DFT results

Nb$_{4}$W$_{2}$CoNi (R$\bar{3}$m, No. 166), under biaxial strain of +2% in the (0001) plane by r²SCAN+rVV10 => net magnetic moment μ 0.35 Bohr magnetons per atom
Nb$_{3}$Ag (Pm$\bar{3}$n, No. 223) by PET-OMat-S (machine-learned potential) => K$_{0}$ 152 GPa
TiNb$_{4}$ (Fmmm, No. 69) by DFT-PBEsol => cell parameter a 3.275 Å, unit-cell edge length b 4.525 Å, unit-cell edge length c 23.35 Å, ρ 8.053 g/cm3, average nearest-neighbor distance 2.793 Å
C$_{5}$H$_{6}$N$_{2}$O$_{4}$ (P$\bar{1}$, No. 2), pressurized to 3 GPa by HSE06+D3 => calculated VBM–CBM gap 4.84 eV
AgIn2BiSe2 (I-4m2) by DFT (LDA) => average volume per atom 30.2 Å^3/atom
C$_{4}$H$_{10}$F$_{4}$GeS$_{2}$ (P2$_{1}$/c, No. 14) by SevenNet-0+D3(BJ) (machine-learned potential) (remark: without LO-TO splitting) => top zone-centre optical mode 3101 1/cm
C$_{10}$H$_{10}$Cl$_{2}$CdN$_{6}$O$_{2}$ (P$\bar{1}$, No. 2) by HSE06+D3(BJ) => calculated E$_{g}$ (direct) 3.847 eV
B2 CoFe (Pm-3m), +3% biaxial strain in the (110) plane by EAM (force field) => energy relative to the unstrained structure 20.07 meV per atom, average in-plane normal stress (+ tensile, − compressive) 8.748 GPa
SnSeTe (C2/m) by rVV10 => Debye temperature Θ$_{D}$ from the average sound velocity 151.6 K
CuFe$_{2}$CoNi (P4mm, No. 99) by DFT-PBEsol => ΔE$_{f}$ 0.03 eV per atom
CuP2MoSe6 (C2/c) by r²SCAN+rVV10 => average volume per atom 22.8 Å^3/atom
Hg$_{2}$Zn$_{3}$S$_{2}$Te$_{3}$ (R3m, No. 160) by DFT-PBEsol (remark: without LO-TO splitting) => top zone-centre optical mode 308 1/cm
C7H6P2 (P21) by MACE-MPA-0+D3(BJ) (machine-learned potential) => average volume per atom 11.3 Å^3/atom
K$_{2}$PdBr$_{3}$Cl (Amm2, No. 38) by DFT-r2SCAN => m$_{e}$* 0.85 m_0
Nb$_{3}$Co$_{2}$NiSi$_{3}$ (P3m1, No. 156), +1% strain applied along the [0001] axis by DFT-r2SCAN => cell parameter a 3.842 Å, unit-cell edge length c 10.65 Å, ρ 6.578 g/cm3, average nearest-neighbor distance 2.396 Å, minimum distance from Co to its nearest neighbors 2.363 Å, maximum distance from Co to its first-shell neighbors 2.959 Å
L12 PtNi$_{3}$ by PBEsol+DMFT => maximum long-time d-shell magnetic moment in the paramagnetic phase 0.308 μ_B, largest instantaneous d-shell moment m$_{inst}$ 1.053 μ_B, effective mass enhancement 1.955